1. hydroxylated m-HfO2(001) surface with 7.6 nm⁻² of bridging OH, reaction O-H* + O-Ta(NtBu)(NEt2)2* → (O)2Ta(NtBu)(NEt2)* + HNEt2 (later ligand exchange; following O-H* + Ta(NtBu)(NEt2)3 → O-Ta(NtBu)(NEt2)2* + HNEt2; the grafted Ta is bonded to two O and one OH of the surface), in-plane supercell area of 1.06 nm²: r2SCAN+rVV10 (remark: not checked against measurements) reaction energy to the separated products 1.74 eV, reaction energy at the most stable site found, to the separated products 1.03 eV, ΔE_r to the adsorbed state, before desorption 0.02 eV, volatile by-product desorption energy 1.73 eV
2. chlorine-doped 2H-WS2 (P63/mmc) at a doping concentration of 2.3×10²¹ cm⁻³ (6.25% of S sites), layered bulk, q = 0 dopants in a periodic supercell, cell fixed at the host r2SCAN+rVV10 lattice, dopant site 3m, spin-orbit coupling not included: r2SCAN on r2SCAN+rVV10 geometries (remark: not checked against measurements; another form is close in energy, and other methods may prefer it; the sampled k-points may miss some valleys) Fermi energy above the conduction band edge for jellium doping of the pure host to the same electron density 0.271 eV
3. bilayer of MoSiGeN4 (N-Ge-N-Mo-N-Si-N from the bottom) on MoSiGeN4 (N-Si-N-Mo-N-Ge-N from the bottom) sliding from AbBcBbA BaAcAaB to AbBcBbA CbBaBbC stacking, stacking written from the bottom layer up, anion sites capitalized: r2SCAN+rVV10 (remark: not checked against measurements) lattice constant a (taken from the isolated layer and kept fixed) 2.942 Å, lone-MoSiGeN4-layer potential step magnitude on this lattice 0.527 V, interlayer binding energy (in AbBcBbA BaAcAaB stacking) 29.32 meV/Å², sliding barrier (out of AbBcBbA BaAcAaB stacking) 39.62 meV per unit cell, sliding barrier per area (out of AbBcBbA BaAcAaB stacking) 5.285 meV/Å², sliding barrier (out of AbBcBbA CbBaBbC stacking) 2.25 meV per unit cell
4. h-boron nitride, B(N)-Mg(B) associate, at the measured lattice, charge 0, spin 1/2, about C1 symmetry, nucleus: N with 3 B at 1.45 Å, 3.09 Å from the atom with the most spin: HSE ¹⁴N HFC principal value A_ii (lowest in magnitude) 2.69 MHz, ¹⁴N A-tensor eigenvalue of intermediate magnitude 2.76 MHz, largest-magnitude principal value of the ¹⁴N hyperfine tensor 6.07 MHz, core spin-polarisation contribution to the ¹⁴N Fermi contact term -0.95 MHz
5. amorphous Ga-Zn-O with Ga:Zn = 1:2, Zn atom (neighbours O at 1.89, 1.92, 2.01 and 2.04 Å; nearest metal Zn at 3.01 Å; 2.33 Å from the defect) at interstitial H (charge +1; as a hydroxyl; nearest metals Zn at 2.3 Å, Zn at 2.4 Å, Ga at 2.5 Å, Zn at 2.5 Å and Zn at 2.5 Å): LAK ΔSCF on r2SCAN geometries (remark: not checked against measurements; a learned potential made the glass; without the cell's charged background, about 0.2 eV higher per unit of positive charge) Zn 2p core-level shift (CLS) from the mean Zn binding energy in the pristine film 0.27 eV
6. C (Fd-3m), N on C's site, net spin 0 μB at charge +1 and 1 μB at charge 0: HISS (remark: the carrier changes its orbital on the way; from an extrapolated curve; such barriers missed their lab check, and real ones can be far lower) classical barrier for electron capture at charge state +1 (configuration-coordinate diagram) 0.00 eV
7. polar orthorhombic (Pca21) Hf0.5Zr0.5O2 with Sr on 6.25% of the cation sites and Ta on 12.5% of the cation sites, stress-free, one quasi-random Hf13Zr13Ta4Sr2O64 cell, uniform polarization reversal through the tetragonal structure: r²SCAN (remark: the same calculation in r2SCAN+rVV10 missed its lab check; real films switch at far lower fields) E_c (intrinsic, max. path slope, forward) 8.6 MV/cm, E_c (intrinsic, max. path slope, backward) 12.8 MV/cm
8. hydroxylated α-cristobalite SiO2(101) (single silanols, 4.9 OH/nm²), band of the symmetric Si-C stretch of CH3 bonded to Si (one mode per cell) at the reacting site after the step O-H* + SiMe3(NMe2) → O-SiMe3* + HNMe2, in-plane cell area of 1.6 nm²: GGA-PBEsol (remark: the product may have lower forms) mean bond distance of the stretching bonds 1.867 Å
9. Si–Si bond oxidation by H2O2 in the presence of HCl in water (SiF3-SiH3 cluster model of Si), extra explicit H2O: 3, etchant: 1 M and preassociated, oxidation: multistep: r2SCAN-D4/SMD//B3LYP-D4 (remark: this method missed its lab check; the change with temperature is unreliable) base-10 logarithm of the per-bond Eyring rate in s⁻¹ at 80 °C and a pre-associated etchant concentration of 1 mol L⁻¹ 5.9
10. amorphous oxide with a metal composition of In:Ga:Zn = 3:2:1, In atom (bonded to 6 O; 3.02 Å from the defect) at interstitial H (charge -1; as a hydroxyl; nearest metals Ga at 2.3 Å, In at 2.5 Å, Ga at 2.5 Å, In at 2.6 Å and In at 2.9 Å): HSE06 on r2SCAN geometries (remark: such values missed their lab check, which had only other elements; a learned potential made the glass; metals trap two of the electrons, and in HSE06 such forms are almost never as stable as charge +1; includes a lasting rearrangement of the glass; the sign means little, as η is near 1) C_Q(¹¹⁵In) 117 MHz
11. dissociation of adsorbed SiCl2I into adsorbed SiClI and Cl on Ni/Si-terminated NiSi(010) (b < a < c setting): optB88-vdW//rev-vdW-DF2 (remark: not checked against measurements) ΔE_rxn (species adsorbed separately) -0.73 eV
12. amorphous Ga-Zn oxide (Ga:Zn = 1:5), Zn atom (bonded to 4 O; 2.41 Å from the defect) at interstitial H (charge +1; as a hydroxyl; nearest metals Zn at 2.3 Å, Zn at 2.3 Å, Zn at 2.4 Å, Zn at 2.6 Å and Zn at 2.9 Å): HSE06 on r2SCAN geometries (remark: such values missed their lab check; a learned potential made the glass) ⁶⁷Zn quadrupolar coupling constant C_Q -30.6 MHz
13. MgZnO2 (Pmc2₁) with Ce replacing 3.12% of the Zn atoms, a dopant density of 6.6×10²⁰ cm⁻³, ordered alloy phase, periodic dopants in the neutral charge state, undoped r2SCAN lattice vectors, spin-orbit effects omitted: LAK on r2SCAN geometries (remark: not checked against measurements) Fermi energy referenced to the CBM (RBA, dopant-free host, same electron density) 0.740 eV, Fermi-level density of states N(E_F) for the same number of electrons in rigid host bands 1.6e+21 per eV per cm³
14. a perfect crystal of fluorite NiSi2, pulled normal to (111) at 0 K with the lateral lattice held and no shear, in its smallest cell, which allows no slip, tension positive: GGA-PBEsol stress along the loading direction at 36% strain 31.0 GPa, stress along the loading direction at 39% strain 31.0 GPa, stress along the loading direction at 39.75% strain 31.0 GPa, stress along the loading direction at 40.5% strain 30.9 GPa, stress along the loading direction at 42% strain 30.8 GPa, stress along the loading direction at 45% strain 30.3 GPa
15. corundum (aluminum oxide), F(O)-Mg(Al) associate, charge -1, spin 1/2, about C1 symmetry, nucleus: Al with 5 O at 1.83 to 2.00 Å, 2.69 Å from the atom with the most spin: DD-PBE0 on HSE06 geometries (remark: this charge is never the stable one; the isotropic part lacks core polarization) isotropic ²⁷Al HFCC 203 MHz, ²⁷Al anisotropic hyperfine constant b (A∥ = a + 2b) 10.7 MHz
16. gas-phase ligand exchange Ir(CH2CHCHCH2)Cp + AlCl3 → Ir(CH2CHCHCH2)Cl + AlCpCl2: CCSD(T)//ωB97X-D3(BJ) (remark: not checked against measurements) heat of reaction ΔH at 298 K 182.3 kJ mol⁻¹